First-principles data

Q: What does r²SCAN+rVV10 give for K2PbZrTe4 [P2/m]?
A: The E(VB) − E(VB−1) is 0.25 eV.

Task: estimate the DFT-r2SCAN result for SrCa2FeH8 [P-3m1].
Answer: E(VB) − E(VB−1) 0.00 eV

Task: estimate the r²SCAN+rVV10 result for C16H30N4O2S2 [P-1].
Answer: E(VB) − E(VB−1) 0.00 eV

Task: estimate the r²SCAN+rVV10 result for Ca2ZnBiAs [P2_1/m].
Answer: E(VB) − E(VB−1) 0.63 eV

Q: What does DFT-r2SCAN give for BaPdO3 [P63cm]?
A: The E(VB) − E(VB−1) is 0.00 eV.

Q: What does r²SCAN+rVV10 give for Sr6As2PCl3 [C2/m]?
A: The E(VB) − E(VB−1) is 0.00 eV.

Q: What does r²SCAN+rVV10 give for Ba4Sb2O [P2_1/m]?
A: The E(VB) − E(VB−1) is 0.01 eV.

Task: estimate the r²SCAN+rVV10 result for ordered KBr0.2Cl0.8 [R-3m].
Answer: E(VB) − E(VB−1) 0.00 eV

Task: estimate the DFT-r2SCAN result for Tl8HfMo6O24 [C2/m].
Answer: E(VB) − E(VB−1) 0.02 eV

Q: What does DFT-r2SCAN give for ZnBeSi2O6 [Ibam]?
A: The E(VB) − E(VB−1) is 0.05 eV.

Q: What does DFT-r2SCAN give for SrLaMgTaO6 [Pc]?
A: The E(VB) − E(VB−1) is 0.00 eV.

Task: estimate the r²SCAN+rVV10 result for ordered Hg0.5Cd0.5Se [I-42d].
Answer: E(VB) − E(VB−1) 0.00 eV

Q: What does DFT-r2SCAN give for Li8Nb2O9 [P-1]?
A: The E(VB) − E(VB−1) is 0.00 eV.

Task: estimate the r²SCAN+rVV10 result for C12H12CdN4O5S [P-1].
Answer: E(VB) − E(VB−1) 0.01 eV

Q: What does DFT-r2SCAN give for FrAcO2 [P6_3/mmc]?
A: The E(VB) − E(VB−1) is 0.00 eV.

Task: estimate the DFT-r2SCAN result for RbLiCrO4 [P63].
Answer: E(VB) − E(VB−1) 0.00 eV

Task: estimate the r²SCAN+rVV10 result for Rb2BiInTe4 [I-42m].
Answer: E(VB) − E(VB−1) 0.76 eV

Task: estimate the DFT-r2SCAN result for SrMgGe2O6 [C2/c].
Answer: E(VB) − E(VB−1) 0.01 eV

Task: estimate the r²SCAN+rVV10 result for Pd(AsF6)2 [P-1].
Answer: E(VB) − E(VB−1) 0.67 eV

Task: estimate the r²SCAN+rVV10 result for Rb4TlI5 [Immm].
Answer: E(VB) − E(VB−1) 0.56 eV

Q: What does r²SCAN+rVV10 give for CsAlP2Se7 [C2]?
A: The E(VB) − E(VB−1) is 0.08 eV.

Task: estimate the DFT-r2SCAN result for antiperovskite Li3HTe.
Answer: E(VB) − E(VB−1) 2.59 eV

Q: What does DFT-r2SCAN give for CaCuScTeSe2 [Cmcm]?
A: The E(VB) − E(VB−1) is 0.12 eV.

Q: What does r²SCAN+rVV10 give for AgAl2Te3Br [Cm]?
A: The E(VB) − E(VB−1) is 0.57 eV.

Q: What does r²SCAN+rVV10 give for TbH2I [R-3m]?
A: The E(VB) − E(VB−1) is 0.95 eV.

Task: estimate the DFT-r2SCAN result for NaLaGa4S8 [Fddd].
Answer: E(VB) − E(VB−1) 0.00 eV

Q: What does r²SCAN+rVV10 give for C13H13F3N2O4S [P-1]?
A: The E(VB) − E(VB−1) is 0.01 eV.

Task: estimate the DFT-r2SCAN result for gamma-Y2Si2O7.
Answer: E(VB) − E(VB−1) 0.00 eV

Q: What does r²SCAN+rVV10 give for AlTe [P-6m2]?
A: The E(VB) − E(VB−1) is 0.98 eV.

Q: What does DFT-r2SCAN give for orthorhombic perovskite NaMgH3?
A: The E(VB) − E(VB−1) is 0.34 eV.

Q: What does r²SCAN+rVV10 give for Na4La3BiS8 [R-3m]?
A: The E(VB) − E(VB−1) is 0.34 eV.

Q: What does DFT-r2SCAN give for LaNbNi2Sn2 [Pmn2_1]?
A: The E(VB) − E(VB−1) is 0.06 eV.